Within r2SCAN+rVV10, orthorhombic La2Ni2Se5 (Pnma) is found to have an E_f of -1.40 eV atom⁻¹. Within r2SCAN+DMFT at 600 K with a fixed double counting, paramagnetic, orthorhombic ZrTi3N4 (Cmmm) is found to have a DMFT gap in the paramagnetic phase of 0.0 eV, a mass enhancement m*/m from DFT+DMFT of 1.19, a γ per formula unit (DMFT) of 9.0 mJ/(mol K²), a largest equal-time local moment along one axis in DMFT of 1.45 Bohr magnetons and a DMFT long-time local moment along one axis in the paramagnetic state, maximum over sites of 0.10 Bohr magnetons. trigonal HfNiAs2 (P-3m1) was studied in r2SCAN+rVV10, where its density ρ equals 9.70 g/cm^3, its formation energy with respect to competing phases equals 47 meV atom⁻¹, its E_coh equals 5.15 eV atom⁻¹ and its electronic DOS g(EF) equals 0.51 per eV per atom. a rhombohedral Ta6Ni7Sn7(10-11) slab (R3) (spin-unpolarized) was studied in DFT-r2SCAN, where its surface energy per unit area equals 1.85 J/m2. CoThCl6 (P-31c) was studied in r2SCAN+U+rVV10, where its density ρ equals 3.81 g/cm^3 and its formation energy with respect to competing phases equals 84 meV atom⁻¹. triclinic SnRu2Se4 (P1) was studied in r2SCAN+rVV10, where its density ρ equals 7.83 g/cm^3, its formation energy with respect to competing phases equals 64 meV atom⁻¹, its E_coh equals 4.39 eV atom⁻¹ and its electronic DOS g(EF) equals 0.08 per eV per atom. Within a test of r2SCAN's magnetic order (no splitting calculated), cubic SrCu6O8 (Fm-3m) is found to have a HSE06 mean altermagnetic band splitting of 0.000 eV. trigonal AlCr7O12 (P3) was studied in r2SCAN+U, where its volume equals 9.6 Å³ per atom. Within r2SCAN+U+rVV10, K4LiFe3Cl14 (C2/m) is found to have a calculated band-gap energy of 1.15 eV. Within DFT-r2SCAN, monoclinic In2WN4 (P21/c) is found to have a net magnetic moment μ of 0.00 Bohr magnetons per atom. Li6MgSe4 (P-42m) was studied in DFT-r2SCAN, where its net magnetic moment μ equals 0.00 Bohr magnetons per atom. orthorhombic AlHTe (P212121) was studied in r2SCAN+rVV10, where its net magnetic moment μ equals 0.00 Bohr magnetons per atom. GdNbSiN4 (P21/c) was studied in r2SCAN+rVV10, where its calculated band-gap energy equals 1.70 eV. tetragonal Co2ZrO4 (I41/a) was studied in DFT-r2SCAN, where its largest local moment equals 2.39 Bohr magnetons, its saturation magnetization equals 0.00 T and its ferromagnetic stabilization energy relative to the lowest competing magnetic order equals -52 meV per magnetic atom. monoclinic ZrAg4As3 (Pm) was studied in r2SCAN+rVV10, where its density ρ equals 8.43 g/cm^3, its formation energy with respect to competing phases equals 54 meV atom⁻¹, its E_coh equals 3.80 eV atom⁻¹ and its electronic DOS g(EF) equals 0.22 per eV per atom. Within r2SCAN, harmonic, tetragonal Sc7Pd3H8 (P4/mmm) (element: H) is found to have a min. optical phonon freq. at Γ (DFT-r2SCAN, neg. if imag.) of 56 cm^-1, an ω_max(Γ) (r2SCAN, no LO-TO splitting) of 1251 cm^-1, a lowest r2SCAN vibrational frequency among modes that double the unit cell (negative for an imaginary mode) of 28 cm^-1, a frequency of the most unstable phonon mode from r2SCAN (negative, or 0 if all modes are stable) of 0 cm^-1, a highest frequency in the r²SCAN phonon dispersion of 1300 cm^-1 and an average phonon frequency ⟨ω⟩ calculated with r2SCAN of 596 cm^-1. Within r2SCAN+U, hexagonal Fe3Rh7O15 (P63/mcm) is found to have a net magnetic moment μ of 0.20 Bohr magnetons per atom. monoclinic Cd3Pt(OH)6F2 (C2/m) was studied in DD-RSH-CAM with spin-orbit coupling, where its calculated bandgap difference (lowest direct − fundamental, DD-RSH-CAM) equals 0.00 eV. tetragonal Co3Cu5Be2 (P4/mmm) was studied in DFT-r2SCAN, where its net magnetic moment μ equals 0.01 Bohr magnetons per atom. hexagonal TmAl3C3 (P63/mmc) was studied in DFT-r2SCAN, where its volume equals 12.2 Å³ per atom. V3Mn5NiGa3 (I-4m2) was studied in DFT-r2SCAN, where its volume equals 13.5 Å³ per atom. Within DFT-r2SCAN, orthorhombic Rh3Sn (Pmmn) is found to have a volume of 15.1 Å³ per atom. triclinic Cu5Te2F (P-1) was studied in r2SCAN+rVV10, where its density ρ equals 7.13 g/cm^3, its formation energy with respect to competing phases equals 98 meV atom⁻¹, its E_coh equals 3.62 eV atom⁻¹ and its electronic DOS g(EF) equals 0.17 per eV per atom. Within DFT-r2SCAN, orthorhombic NiPdAu (Cmcm) is found to have a largest local moment of 1.02 Bohr magnetons and a magnitude of the spin polarisation of the Fermi-level density of states of 58 %. orthorhombic Cr3Fe3Ge2C (Amm2) was studied in DFT-r2SCAN, where its volume equals 11.9 Å³ per atom. tetragonal AgCuCdGeSe4 (I-4) was studied in the RPA on formation and cohesion (on r2SCAN's orbitals), where its cohesive energy in the random-phase approximation equals 2.93 eV atom⁻¹ and its ΔEf^RPA equals -0.39 eV atom⁻¹. hexagonal Be3WMo2N6 (P63cm) was studied in DFT-HSE06, where its calculated minimum direct band gap equals 1.58 eV. Within r2SCAN+rVV10, trigonal SnMo3SiN5 (P-3) is found to have an E_f of -0.69 eV atom⁻¹. tetragonal antimony phosphate (P4/nmm) was studied in r2SCAN+rVV10, where its density ρ equals 4.32 g/cm^3, its formation energy with respect to competing phases equals 134 meV atom⁻¹ and its E_coh equals 4.89 eV atom⁻¹. Measurements on SbPO4 (P21/m) find a density of 4.45 g/cm³ (X-ray density). monoclinic ZnNi2ZrO5 (Cm) was studied in the learned potential PET-OMATPES, at its own relaxed structure and not DFT's, where its volume after relaxation with a machine learning potential equals 10.85 Å³ per atom, its formation energy from a machine learning potential at its own optimized geometries equals -1.960 eV atom⁻¹ and its ML-potential decomposition energy (negative if stable, all structures relaxed with the same potential) equals 131 meV atom⁻¹. Within r2SCAN+rVV10, In2SnO2 (I4/mmm) is found to have a calculated band-gap energy of 0.00 eV. Within DFT-r2SCAN, CaLaCo2Ni6B2 (Cmmm) is found to have a largest local moment of 1.81 Bohr magnetons, a saturation magnetization of 0.00 T, a magnitude of the spin polarisation of the Fermi-level density of states of 0.00 % and a ferromagnetic stabilization energy relative to the lowest competing magnetic order of -60 meV per magnetic atom.